Relaxed structures from a DFT study of these cases:
- bis(tert-butylimido)bis(dimethylamido)molybdenum adsorbed on bare Co(0001)
- the reaction Mo(NtBu)2(NMe2)2 → Mo(NtBu)(NMe2)2* + NtBu* (Mo(NtBu)2(NMe2)2 = bis(tert-butylimido)bis(dimethylamido)molybdenum) on bare Co(0001)
- the reaction Mo(NtBu)2(NMe2)2 → Mo(NtBu)2(NMe2)* + NMe2* (Mo(NtBu)2(NMe2)2 = bis(tert-butylimido)bis(dimethylamido)molybdenum) on bare Co(0001)
- the reaction Mo(NtBu)2(NMe2)2 → C12H29MoN4* + H* (by C-H scission; Mo(NtBu)2(NMe2)2 = bis(tert-butylimido)bis(dimethylamido)molybdenum) on bare Co(0001)

They can include metastable forms and reference structures, such as a clean host or a free molecule. Learned potentials proposed many of the starting structures, and made any amorphous part.

A slab (C12Co112H30MoN4, net moment 200.6 μB), relaxed in r2SCAN+rVV10 with the first 56 atoms held:
159
Lattice="13.0347 0 0 -6.5174 11.2884 0 0 0 27.5" pbc="T T F"
Co 3.724 0.538 6
Co 10.242 0.538 6
Co -0.466 1.344 6
Co 6.052 1.344 6
Co 1.862 2.15 6
Co 8.38 2.15 6
Co 4.19 2.956 6
Co 10.707 2.956 6
Co 0 3.763 6
Co 6.517 3.763 6
Co 2.328 4.569 6
Co 8.845 4.569 6
Co -1.862 5.375 6
Co 4.655 5.375 6
Co 0.466 6.182 6
Co 6.983 6.182 6
Co -3.724 6.988 6
Co 2.793 6.988 6
Co -1.397 7.794 6
Co 5.121 7.794 6
Co 0.931 8.601 6
Co 7.448 8.601 6
Co -3.259 9.407 6
Co 3.259 9.407 6
Co -0.931 10.213 6
Co 5.586 10.213 6
Co -5.121 11.02 6
Co 1.397 11.02 6
Co 5.121 0.269 8.001
Co 11.638 0.269 8.001
Co 0.931 1.075 8.001
Co 7.448 1.075 8.001
Co 3.259 1.881 8.001
Co 9.776 1.881 8.001
Co -0.931 2.688 8.001
Co 5.586 2.688 8.001
Co 1.397 3.494 8.001
Co 7.914 3.494 8.001
Co 3.724 4.3 8.001
Co 10.242 4.3 8.001
Co -0.466 5.107 8.001
Co 6.052 5.107 8.001
Co 1.862 5.913 8.001
Co 8.38 5.913 8.001
Co -2.328 6.719 8.001
Co 4.19 6.719 8.001
Co 0 7.526 8.001
Co 6.517 7.526 8.001
Co -4.19 8.332 8.001
Co 2.328 8.332 8.001
Co -1.862 9.138 8.001
Co 4.655 9.138 8.001
Co 0.466 9.945 8.001
Co 6.983 9.945 8.001
Co -3.724 10.751 8.001
Co 2.793 10.751 8.001
Co 10.244 0.542 10.028
Co -0.474 1.348 10.034
Co 8.367 2.147 10.044
Co 0.001 3.775 10.042
Co 6.517 3.772 10.048
Co 4.656 5.373 10.049
Co 0.463 6.187 10.042
Co 2.798 6.985 10.043
Co 0.928 8.6 10.043
Co -3.261 9.412 10.04
Co 3.272 9.403 10.039
Co -0.931 10.208 10.047
Co 1.398 11.017 10.047
Co 3.72 0.539 10.052
Co 6.048 1.345 10.051
Co 1.861 2.147 10.054
Co 4.187 2.953 10.057
Co 10.694 2.987 10.079
Co 2.331 4.569 10.058
Co 8.859 4.565 10.087
Co -1.902 5.381 10.149
Co 6.988 6.203 10.06
Co -3.697 6.981 10.091
Co -1.418 7.772 10.101
Co 5.137 7.794 10.106
Co 7.441 8.596 10.112
Co 5.593 10.204 10.095
Co -5.137 11.012 10.051
Co 9.758 1.84 11.939
Co -0.898 2.679 11.939
Co 5.122 0.286 11.967
Co 11.628 0.289 11.964
Co 0.939 1.066 11.971
Co 7.438 1.068 11.97
Co 3.256 1.875 11.988
Co 5.582 2.689 11.976
Co 1.409 3.491 11.971
Co 7.883 3.472 11.968
Co 3.731 4.29 11.98
Co -0.457 5.111 11.958
Co 6.068 5.122 11.979
Co 1.868 5.908 11.968
Co 8.372 5.89 12.02
Co 4.178 6.689 11.97
Co 0.025 7.524 11.972
Co -4.174 8.326 11.965
Co 2.337 8.332 11.958
Co -1.851 9.18 11.969
Co 0.481 9.946 11.967
Co 2.792 10.73 11.958
Co -3.737 10.757 11.959
Co 4.63 9.129 12.077
Co 6.999 9.958 12.128
Co 10.251 4.213 12.238
Co 6.529 7.534 12.207
Co -2.283 6.794 12.333
N 5.972 8.973 13.365
H -1.455 9.522 14.091
Mo 9.298 5.619 14.186
N 10.374 3.888 14.281
N -2.428 6.905 14.285
H 0.193 7.673 14.32
H 6.084 5.393 14.383
H 10.149 1.794 14.456
H 8.624 2.698 14.486
H -0.723 4.715 14.451
H 4.617 10.938 14.614
H -0.807 2.956 14.663
C 9.663 2.714 14.813
H 3.682 8.663 14.84
C 5.796 9.136 14.815
H 6.355 11.235 14.82
C -1.318 3.906 14.872
H -3.05 9.438 14.875
H 4.731 7.25 14.971
C -1.992 9.215 15.003
C 5.519 10.607 15.14
H -5.125 9.316 15.177
C 6.445 5.009 15.34
C -0.251 7.461 15.301
C -1.755 7.736 15.298
H 7.304 7.657 15.306
C 4.608 8.289 15.284
H 6.214 3.937 15.385
N 7.87 5.244 15.484
C 7.077 8.702 15.526
H -0.029 6.425 15.56
H -1.593 9.829 15.814
H 9.699 2.712 15.91
H -1.375 4.029 15.965
H 0.237 8.114 16.028
H 5.895 5.512 16.147
H 5.365 10.739 16.215
H 4.519 8.325 16.373
H 6.979 8.823 16.608
C -2.328 7.409 16.679
H -3.41 7.563 16.696
C 8.279 4.999 16.859
H -2.108 6.374 16.949
H 9.366 4.99 16.955
H 7.902 4.026 17.198
H -1.876 8.054 17.434
H 7.883 5.77 17.533

A slab (C12Co112H30MoN4, net moment 200.4 μB), relaxed in r2SCAN+rVV10 with the first 56 atoms held:
159
Lattice="13.0347 0 0 -6.5174 11.2884 0 0 0 27.5" pbc="T T F"
Co 3.724 0.537 6
Co 10.242 0.537 6
Co -0.466 1.344 6
Co 6.052 1.344 6
Co 1.862 2.15 6
Co 8.38 2.15 6
Co 4.19 2.957 6
Co 10.707 2.957 6
Co 0 3.763 6
Co 6.517 3.763 6
Co 2.328 4.569 6
Co 8.845 4.569 6
Co -1.862 5.375 6
Co 4.655 5.375 6
Co 0.465 6.182 6
Co 6.983 6.182 6
Co -3.724 6.988 6
Co 2.793 6.988 6
Co -1.397 7.794 6
Co 5.121 7.794 6
Co 0.931 8.601 6
Co 7.448 8.601 6
Co -3.259 9.407 6
Co 3.259 9.407 6
Co -0.931 10.213 6
Co 5.586 10.213 6
Co -5.121 11.02 6
Co 1.397 11.02 6
Co 5.121 0.269 8.001
Co 11.638 0.269 8.001
Co 0.931 1.075 8.001
Co 7.448 1.075 8.001
Co 3.259 1.881 8.001
Co 9.776 1.881 8.001
Co -0.931 2.688 8.001
Co 5.586 2.688 8.001
Co 1.397 3.494 8.001
Co 7.914 3.494 8.001
Co 3.724 4.3 8.001
Co 10.242 4.3 8.001
Co -0.465 5.107 8.001
Co 6.052 5.107 8.001
Co 1.862 5.913 8.001
Co 8.38 5.913 8.001
Co -2.328 6.719 8.001
Co 4.19 6.719 8.001
Co 0 7.526 8.001
Co 6.517 7.526 8.001
Co -4.19 8.332 8.001
Co 2.328 8.332 8.001
Co -1.862 9.138 8.001
Co 4.655 9.138 8.001
Co 0.466 9.945 8.001
Co 6.983 9.945 8.001
Co -3.724 10.751 8.001
Co 2.793 10.751 8.001
Co 3.726 0.538 10.048
Co 8.394 2.144 10.047
Co 1.857 2.15 10.041
Co 10.713 2.955 10.047
Co -0.005 3.757 10.048
Co 8.846 4.572 10.044
Co 0.468 6.175 10.046
Co 5.122 7.789 10.028
Co 0.925 8.594 10.036
Co -0.935 10.214 10.036
Co -5.117 11.019 10.044
Co -0.49 1.323 10.104
Co 6.057 1.343 10.051
Co 4.191 2.959 10.055
Co 6.516 3.761 10.053
Co 2.327 4.568 10.055
Co -1.871 5.392 10.072
Co 4.649 5.378 10.06
Co 6.982 6.186 10.051
Co -3.719 6.996 10.128
Co 2.795 6.988 10.055
Co -1.411 7.777 10.07
Co 7.46 8.599 10.075
Co -3.275 9.389 10.072
Co 3.247 9.427 10.075
Co 5.583 10.236 10.087
Co 1.425 11.017 10.082
Co 10.26 0.497 10.162
Co 0.008 7.508 11.948
Co -1.846 9.164 11.947
Co 0.442 9.932 11.94
Co 5.113 0.285 11.971
Co 0.962 1.087 11.958
Co 7.431 1.097 11.96
Co 3.269 1.891 11.969
Co 9.78 1.882 11.973
Co -0.927 2.724 11.988
Co 5.579 2.694 11.986
Co 1.401 3.499 11.967
Co 7.906 3.485 11.959
Co 3.718 4.298 11.983
Co 10.244 4.303 11.963
Co -0.476 5.121 11.972
Co 6.032 5.098 11.969
Co 1.859 5.901 11.983
Co 8.332 5.864 11.973
Co 4.179 6.72 11.992
Co 6.497 7.537 11.974
Co 2.318 8.304 11.963
Co 4.648 9.102 11.951
Co 6.982 9.928 11.981
Co -3.73 10.755 11.951
Co -2.322 6.736 12.147
Co -4.176 8.331 12.157
Co 2.717 10.736 12.211
Co 11.73 0.337 12.341
N -3.257 7.51 13.738
H 8.4 5.894 14.051
H -1.91 9.145 14.057
H -0.049 2.712 14.2
Mo 4.338 9.951 14.19
N 11.922 0.177 14.28
H 1.579 0.785 14.256
N 2.439 10.709 14.294
H 9.472 1.459 14.541
H 1.585 8.774 14.467
H 0.422 10.115 14.531
C 9.036 6.599 14.611
C -2.483 8.391 14.618
H 7.734 1.104 14.662
H 4.304 6.139 14.681
H 6.012 6.556 14.841
C 1.428 9.789 14.835
C 8.741 0.738 14.908
C 1.143 0.456 15.209
C -0.474 2.376 15.156
H -1.523 2.676 15.189
H -3.314 5.992 15.22
H -1.765 7.814 15.217
C -0.326 0.863 15.315
H 8.371 7.159 15.283
H -3.148 8.943 15.298
H -5.277 10.657 15.264
C 5.097 6.356 15.403
N 4.561 8.721 15.424
H 1.477 9.78 15.932
H 8.824 0.668 16.001
H 1.726 0.913 16.012
H 0.066 2.894 15.952
H 5.249 5.469 16.024
H 2.605 7.084 16.238
C 4.718 7.563 16.264
C 12.179 0.459 16.696
H 11.126 0.732 16.798
H 6.748 8.111 16.789
H 5.755 10.671 16.838
C 3.385 7.296 16.972
C 5.818 7.842 17.294
H -0.29 0.972 17.476
H 3.478 6.435 17.638
H 3.087 8.164 17.563
H 5.997 6.957 17.909
H 5.531 8.666 17.95

A slab (C12Co112H30MoN4, net moment 200.2 μB), relaxed in r2SCAN+rVV10 with the first 56 atoms held:
159
Lattice="13.0347 0 0 -6.5174 11.2884 0 0 0 27.5" pbc="T T F"
Co 3.724 0.538 6
Co 10.242 0.538 6
Co -0.466 1.344 6
Co 6.052 1.344 6
Co 1.862 2.15 6
Co 8.38 2.15 6
Co 4.19 2.956 6
Co 10.707 2.956 6
Co 0 3.763 6
Co 6.517 3.763 6
Co 2.328 4.569 6
Co 8.845 4.569 6
Co -1.862 5.375 6
Co 4.655 5.375 6
Co 0.466 6.182 6
Co 6.983 6.182 6
Co -3.724 6.988 6
Co 2.793 6.988 6
Co -1.397 7.794 6
Co 5.121 7.794 6
Co 0.931 8.601 6
Co 7.448 8.601 6
Co -3.259 9.407 6
Co 3.259 9.407 6
Co -0.931 10.213 6
Co 5.586 10.213 6
Co -5.121 11.02 6
Co 1.397 11.02 6
Co 5.121 0.269 8.001
Co 11.638 0.269 8.001
Co 0.931 1.075 8.001
Co 7.448 1.075 8.001
Co 3.259 1.881 8.001
Co 9.776 1.881 8.001
Co -0.931 2.688 8.001
Co 5.586 2.688 8.001
Co 1.397 3.494 8.001
Co 7.914 3.494 8.001
Co 3.724 4.3 8.001
Co 10.242 4.3 8.001
Co -0.466 5.107 8.001
Co 6.052 5.107 8.001
Co 1.862 5.913 8.001
Co 8.38 5.913 8.001
Co -2.328 6.719 8.001
Co 4.19 6.719 8.001
Co 0 7.526 8.001
Co 6.517 7.526 8.001
Co -4.19 8.332 8.001
Co 2.328 8.332 8.001
Co -1.862 9.138 8.001
Co 4.655 9.138 8.001
Co 0.466 9.945 8.001
Co 6.983 9.945 8.001
Co -3.724 10.751 8.001
Co 2.793 10.751 8.001
Co 3.72 0.531 10.045
Co 1.858 2.141 10.048
Co 8.388 2.148 10.046
Co 10.706 2.957 10.049
Co -0.001 3.765 10.043
Co 2.332 4.569 10.05
Co 8.847 4.577 10.049
Co 0.472 6.178 10.046
Co 5.14 7.774 9.984
Co 0.921 8.598 10.035
Co 3.23 9.446 10.043
Co -0.933 10.215 10.04
Co 10.259 0.505 10.129
Co -0.479 1.342 10.077
Co 6.054 1.343 10.054
Co 4.194 2.955 10.054
Co 6.518 3.76 10.054
Co -1.87 5.392 10.067
Co 4.655 5.369 10.06
Co 6.987 6.188 10.054
Co -3.725 7.005 10.124
Co 2.802 6.991 10.054
Co -1.409 7.778 10.068
Co 7.462 8.617 10.119
Co -3.272 9.391 10.077
Co 5.61 10.221 10.116
Co -5.145 11.002 10.098
Co 1.421 11.025 10.087
Co 0.012 7.51 11.947
Co 4.592 9.008 11.859
Co -1.833 9.163 11.949
Co 0.463 9.944 11.95
Co 5.119 0.283 11.972
Co 0.963 1.11 11.974
Co 7.442 1.095 11.967
Co 3.279 1.886 11.958
Co 9.783 1.882 11.97
Co -0.94 2.729 11.969
Co 5.586 2.692 11.989
Co 1.4 3.511 11.953
Co 7.911 3.484 11.963
Co 3.72 4.292 11.984
Co 10.244 4.308 11.968
Co -0.478 5.118 11.974
Co 6.042 5.093 11.974
Co 1.859 5.903 11.98
Co 8.332 5.874 11.977
Co 4.187 6.69 11.99
Co 6.509 7.554 11.976
Co 2.302 8.302 11.958
Co -3.731 10.744 11.962
Co 11.703 0.323 12.145
Co -2.323 6.732 12.121
Co -4.173 8.343 12.186
Co 2.771 10.749 12.209
Co 6.936 9.967 12.285
N -3.193 7.509 13.741
N 6.058 10.854 13.927
H 1.808 1.146 14.02
H -1.795 9.109 14.043
Mo 4.508 9.727 14.038
H 8.366 5.998 14.099
N 2.709 10.717 14.286
H 9.988 1.393 14.5
H 0.393 2.112 14.537
H 1.628 8.904 14.485
C 9.133 6.586 14.628
C -2.293 8.294 14.593
H 8.233 1.24 14.715
H 5.584 6.044 14.694
H -4.537 10.014 14.692
H 0.661 10.379 14.685
C 1.071 1.305 14.826
H 3.045 6.266 14.764
C 9.2 0.757 14.91
C 1.636 9.915 14.894
H -1.505 7.661 15.025
C 0.312 0.023 15.122
H -3.211 5.877 15.104
N 4.545 8.445 15.233
H 8.611 7.146 15.416
H -2.849 8.766 15.414
C -5.227 10.207 15.519
H 1.642 1.63 15.7
C 5.615 6.339 15.747
H 7.266 9.283 15.735
C 3.12 6.56 15.815
H 6.565 6.837 15.938
H 9.334 0.675 15.998
H 11.71 1.123 16.03
H 1.775 9.859 15.982
H 2.274 7.207 16.055
C 4.45 7.277 16.071
C 12.388 0.308 16.285
H 5.558 5.438 16.362
H 3.054 5.659 16.431
H -4.654 10.501 16.402
H 5.286 10.708 16.542
H -0.077 0.607 17.167
C 4.534 7.737 17.532
H 5.481 8.249 17.716
H 3.717 8.424 17.762
H 4.466 6.877 18.203

A slab (C12Co112H30MoN4, net moment 200.5 μB), relaxed in r2SCAN+rVV10 with the first 56 atoms held:
159
Lattice="13.0347 0 0 -6.5174 11.2884 0 0 0 27.5" pbc="T T F"
Co 3.724 0.538 6
Co 10.242 0.538 6
Co -0.466 1.344 6
Co 6.052 1.344 6
Co 1.862 2.15 6
Co 8.38 2.15 6
Co 4.19 2.956 6
Co 10.707 2.956 6
Co 0 3.763 6
Co 6.517 3.763 6
Co 2.328 4.569 6
Co 8.845 4.569 6
Co -1.862 5.375 6
Co 4.655 5.375 6
Co 0.466 6.182 6
Co 6.983 6.182 6
Co -3.724 6.988 6
Co 2.793 6.988 6
Co -1.397 7.794 6
Co 5.121 7.794 6
Co 0.931 8.601 6
Co 7.448 8.601 6
Co -3.259 9.407 6
Co 3.259 9.407 6
Co -0.931 10.213 6
Co 5.586 10.213 6
Co -5.121 11.02 6
Co 1.397 11.02 6
Co 5.121 0.269 8.001
Co 11.638 0.269 8.001
Co 0.931 1.075 8.001
Co 7.448 1.075 8.001
Co 3.259 1.881 8.001
Co 9.776 1.881 8.001
Co -0.931 2.688 8.001
Co 5.586 2.688 8.001
Co 1.397 3.494 8.001
Co 7.914 3.494 8.001
Co 3.724 4.3 8.001
Co 10.242 4.3 8.001
Co -0.466 5.107 8.001
Co 6.052 5.107 8.001
Co 1.862 5.913 8.001
Co 8.38 5.913 8.001
Co -2.328 6.719 8.001
Co 4.19 6.719 8.001
Co 0 7.526 8.001
Co 6.517 7.526 8.001
Co -4.19 8.332 8.001
Co 2.328 8.332 8.001
Co -1.862 9.138 8.001
Co 4.655 9.138 8.001
Co 0.466 9.945 8.001
Co 6.983 9.945 8.001
Co -3.724 10.751 8.001
Co 2.793 10.751 8.001
Co -0.45 1.346 10.041
Co 6.053 1.339 10.035
Co 1.868 2.155 10.037
Co 4.19 2.949 10.039
Co 0 3.769 10.049
Co 6.529 3.762 10.048
Co 4.651 5.371 10.045
Co -1.402 7.808 10.043
Co 3.262 9.409 10.041
Co -0.918 10.22 10.042
Co 3.699 0.502 10.106
Co 10.243 0.543 10.053
Co 8.385 2.152 10.055
Co 10.707 2.957 10.055
Co 2.327 4.574 10.055
Co 8.846 4.582 10.057
Co -1.871 5.378 10.057
Co 0.462 6.184 10.055
Co 6.985 6.19 10.069
Co -3.745 7.005 10.086
Co 2.789 6.988 10.055
Co 5.129 7.783 10.06
Co 0.934 8.599 10.055
Co 7.44 8.619 10.141
Co -3.28 9.419 10.127
Co 5.615 10.206 10.078
Co 1.401 11.02 10.052
Co -5.104 10.981 10.169
Co 11.617 0.3 11.933
Co 5.595 2.688 11.943
Co 4.628 9.107 11.944
Co 5.156 0.283 11.967
Co 0.949 1.108 11.96
Co 7.458 1.066 11.959
Co 3.261 1.902 11.965
Co 9.774 1.886 12.019
Co -0.923 2.702 11.955
Co 1.398 3.51 11.975
Co 7.918 3.483 12
Co 3.722 4.302 11.972
Co 10.234 4.302 11.999
Co -0.465 5.102 11.975
Co 6.024 5.061 11.96
Co 1.856 5.911 11.986
Co 8.327 5.907 12.041
Co -2.304 6.712 11.95
Co 4.169 6.703 11.971
Co 0.008 7.521 11.973
Co 6.504 7.478 12.043
Co 2.322 8.326 11.977
Co -1.827 9.156 11.961
Co 0.485 9.937 11.977
Co 2.791 10.752 11.967
Co -4.173 8.353 12.102
Co 6.894 10.011 12.237
Co -3.627 10.833 12.485
H 9.309 3.236 13.014
C 7.765 6.728 13.818
H 6.768 7.183 14.026
N -4.211 7.706 14.015
H 5.519 0.82 14.095
H -2.673 6.268 14.203
N 6.377 10.399 14.234
H 4.217 2.021 14.344
H 0.611 1.098 14.393
H 5.228 8.625 14.441
N -3.456 10.815 14.402
H 11.882 0.947 14.53
H 7.842 5.879 14.509
H 4.297 10.127 14.481
Mo -4.821 9.558 14.593
C -3.048 7.172 14.719
H -2.247 7.909 14.746
C -0.195 0.476 14.791
C 4.811 1.238 14.826
C 5.239 9.658 14.796
H -1.056 9.924 15.226
C 3.933 0.151 15.426
H 5.416 1.705 15.608
H -3.324 6.889 15.742
H -0.108 0.442 15.886
H 5.287 9.659 15.891
C -1.674 10.359 16.017
H 2.462 1.601 16.083
N -5.041 9.201 16.31
C 3.069 0.801 16.512
H -2.264 9.571 16.484
H -1.012 10.792 16.77
H 6.046 7.481 16.944
H 2.411 0.066 16.972
H 7.595 6.629 17.002
H 3.71 1.233 17.282
C 6.97 7.363 17.513
C 7.706 8.705 17.632
H -3.357 7.818 17.884
H 5.866 9.845 17.891
C -4.017 8.514 18.405
C 6.83 9.717 18.384
H -5.711 10.688 18.44
H 6.722 6.978 18.505
H -3.495 9.465 18.52
H -4.226 8.111 19.398
H 6.649 9.364 19.402
